In the lab, LaTe (Fm-3m) shows a formation enthalpy of -279.2 kJ/mol, or -1.447 eV/atom (298 K, Knudsen effusion mass spectrometry). Within r²SCAN, B1 lanthanum monotelluride is found to have a formation energy of -1.84 eV/atom.
Within PBE, Cu2BaPAs (I4mm) (remark: doubtful: it includes the strain energy of another functional's geometry) is found to have a formation energy of -0.52 eV/atom.
ZnCuO2 (P-4m2) was studied in SevenNet-l3i5 (machine-learned potential), where its formation energy equals -0.86 eV/atom.
Zn4SSe2Te (Pmm2) was studied in PBE (remark: doubtful: it includes the strain energy of another functional's geometry), where its formation energy equals -0.64 eV/atom.
Tl4O3 (P21/m) was studied in SevenNet-l3i5 (machine-learned potential) (remark: doubtful: it includes the strain energy of another functional's geometry), where its formation energy equals -0.64 eV/atom.
In2BiF (P4/nmm) was studied in SevenNet-l3i5 (machine-learned potential), where its formation energy equals -0.87 eV/atom.
Within MACE-MPA-0 (machine-learned potential), AlYSc3N5 (R3m) is found to have a formation energy of -1.68 eV/atom.
Experimentally, K2SnBr6 (phase not stated) has a formation enthalpy of -1218 kJ/mol (298 K). Within PET-OMAD-S (machine-learned potential), tetragonal potassium hexabromostannate (P4/mnc) is found to have a formation energy of -1.31 eV/atom.